compound & space group & method & remark & result \\
\hline
C24H24CoN6O4 & P-1 & r2SCAN+rVV10 & - & C 2p orbital occupancy per atom 2.6; occupied C 2p band center relative to the valence band maximum -6.00 eV; O 2p orbital occupancy per atom 4.7; occupied O 2p band center relative to the valence band maximum -4.38 eV \\
Ba5Pd2Bi & I4/mcm, no. 140 & r2SCAN & - & resistivity–mean free path product along the worst axis 68.1 ×10⁻¹⁶ Ω m²; spin polarization of the current -3 % \\
RbAgFeCl5 & C2/c & r2SCAN+U+rVV10 shifted to the HSE06 gap & - & n(0) 1.87; ion-clamped dielectric constant 3.49; index of refraction at 589 nm 2.05; Δn (long-wavelength limit) 0.067; refractive-index anisotropy at 589 nm 0.800; energy at which direct absorption first reaches 1 per micrometre 1.88 eV \\
SrF3 & Cmcm, no. 63 & r2SCAN & - & cell volume per atom 14.3 A^3/atom \\
Cs2PbThS4 & P2/m, no. 10 & r2SCAN+rVV10 & - & ΔE(VB1–VB2) 0.66 eV \\
VFeCoPt & Pmmm, no. 47 & r2SCAN & - & calculated band gap 0.00 eV \\
TiVSi2As2 & P4mm, no. 99 & r2SCAN & metallic, and in good metals electrons carry most of the heat & bulk-to-shear modulus ratio 1.31; longitudinal acoustic velocity 7.23 km/s; vt 4.45 km/s; vm 4.91 km/s; θ_Debye 593 K; κ_min 1.5 W m-1 K-1 \\
SrLaPd2Sb2 & P-3m1, no. 164 & r2SCAN+rVV10 & metallic, and in good metals electrons carry most of the heat & bulk-to-shear modulus ratio 2.39; longitudinal acoustic velocity 3.97 km/s; vt 2.06 km/s; vm 2.30 km/s; θ_Debye 231 K; κ_min 0.51 W m-1 K-1 \\